* substrate-free Hf0.5Zr0.5O2 film 8 cation layers thick, cut parallel to the (100) plane of the tetragonal P42/nmc crystal, indexed on a 3.6 × 3.6 × 5.2 Å cell, Hf and Zr in alternate planes, with 3 H2O taken up on each face per 37 Å² cell: r2SCAN on r2SCAN+rVV10 geometries (remark: not checked against measurements; it may have no barrier to the lower form; only metastable) ΔE vs. bulk m-phase (P21/c) and free H2O at 0 K 43.3 meV per cation
* the gas-phase reaction ZrCl3(NiPr2) → ZrCl3(NHiPr) + propene: ωB97M(2)//PBE0-D3(BJ) (remark: not checked against measurements) ΔH‡_298K for a single step 274.7 kJ mol⁻¹
* clean (111) facet of Cu, reaction Ru(dmbd)(CO)3 → Ru(dmbd)(CO)2* + CO* (Ru(dmbd)(CO)3 = tricarbonyl(2,3-dimethylbutadiene)ruthenium) at a full inhibitor layer of butanethiol (bound by BuSH → C4H9S* + ½ H2; 6.1 per nm²), less one molecule per cell,, 1.48 nm² cell, gas at 10 Pa: transition-state theory on rev-vdW-DF2//r2SCAN+rVV10 (remark: not checked against measurements; a higher saddle may lie on the way; from a constrained structure, not a true saddle; the inhibitors move aside, over an unknown barrier; the top may be a constrained point on the way into the layer; with estimated vibrations) Arrhenius activation energy at 250 °C, relative to the adsorbed state 2.96 eV, log10(k/s⁻¹) from the adsorbed state at 250 °C -17.5, log10(k_−1/s⁻¹) for the reverse step at 250 °C 0.3, base-10 logarithm of the per-site forward rate in s⁻¹ at 250 °C, assuming no reverse reaction -27.9
* Cl-capped (001) face of silicon with 2×1 periodicity, band of the Ge-Cl stretch of Cl bonded to Ge (one mode per cell) at the reacting site before the step H(g) + Cl* → HCl(g) (at a surface Ge atom next to Ge), 2.4 nm² cell: GGA-PBEsol (remark: not checked against measurements; rough, from few k-points) absolute IR intensity A per cell (E ∥ surface, both directions summed) 21 km/mol
* elementary step CF3C(O)CC(CF3)O* + * → CF2C(O)CC(CF3)O* + F* on θ-CuAl2(001) with Al termination: RPBE//rev-vdW-DF2 forward activation barrier from the adsorbed reactant 0.12 eV
* initially bare Ge(100), with buckled dimers (p(2×2)), after adsorbing 3.1 HF per nm², reaction HF(g) → HF(surface, split or whole), 1.28 nm² cell: r2SCAN+rVV10 (remark: this method missed its lab check on metals) mean energy change of the reaction on going from zero to this coverage -1.69 eV, mean reaction energy between 1.6 nm⁻² and this coverage -1.70 eV
* amorphous In-Zn oxide (In:Zn = 1:5), O atom (bonded to 2 In and 1 Zn; 3.04 Å from the defect) at an O vacancy (charge +2; the missing O was bonded to 3 In and 2 Zn; nearest metals In at 2.5 Å, In at 2.5 Å, Zn at 2.5 Å, In at 2.6 Å and Zn at 2.7 Å): r2SCAN meta-GGA (remark: such values missed their lab check; a learned potential made the glass) ¹⁷O NMR quadrupolar coupling parameter C_Q 5.16 MHz, asymmetry parameter η of the electric field gradient tensor 0.81
* Si–F bond breaking by HF-assisted water attack on the Si(OSiH3)2(OH)–F cluster model of fluorinated SiO2 in aqueous media, 3 further explicit waters, etchant at 1 mol/L, associative path: PBE0-D3(BJ)/SMD//B3LYP-D4 (remark: this method missed its lab check; in ωB97M-V/SMD it lies below a neighboring minimum, so is no barrier from that side) TS2 free energy referenced to the free reactants (H-transfer step, T = 25 °C) 56.5 kJ mol⁻¹